DFT results

With HSE06 hybrid DFT, we obtain for As on N's site next to Sc on Ga's site in wurtzite GaN [P63mc] (charge +2, spin 1, about Cs symmetry, nucleus: Ga with 4 N at 1.95 to 1.96 Å, 3.51 Å from the atom with the most spin) a C_Q(⁶⁹Ga) of -2.50 MHz, a quadrupolar asymmetry parameter η_Q of 0.43, a ∫(ρ↑ − ρ↓) dV over the atom's Voronoi cell of -0.001 electrons, a net s-electron spin within the atom's projector augmented-wave sphere of -0.001 electrons, a p-orbital spin population in the atom's PAW sphere of 0.002 electrons and a d contribution to the site's PAW-sphere spin magnetisation of 0.001 electrons.
With PBEsol on HSE06 geometries, we obtain for C(O)–Fe(Ga) in monoclinic Ga2O3 (charge +3, spin 2, on the Ga site with 6 O at a mean 2.00 Å and the O site with 3 Ga at a mean 1.87 Å, about Cs symmetry, nucleus: Ga with 5 O at 1.88 to 2.03 Å, 3.52 Å from the atom with the most spin, mean of 2 alike) a C_Q(⁶⁹Ga) of 20.7 MHz and a ∫(ρ↑ − ρ↓) dV over the atom's Voronoi cell of 0.006 electrons.